DFT results

| Formula | Case | Theory | Remark | ΔBE(Mo 3d5/2) vs. Mo bonded to O and 4 Cl in MoOCl4(g) (adsorbate-free surface work function added) [eV] |
|---|---|---|---|---|
| bare cubic TaN(100), distorted | Mo atom (bonded to O and 4 Cl, and to N and Ta of the surface) of intact adsorbed MoOCl4, coverage 0.65 per nm² | RPBE ΔSCF on r2SCAN+rVV10 geometries | not checked against measurements; the thin slab distorts; the surface is metastable, as it has a lower form; partly dissociated, with a bond stretched by over 18%; the slab is probably too thin, so it may be 0.4 eV off; at best metastable, as a reacted form is lower; less sure for a transition metal in a compound | -8.01 |